Simulation summary

We ran DFT (r2SCAN) on RbPt₂S₃ in #166 and found that its heat of formation is -0.82 eV/atom.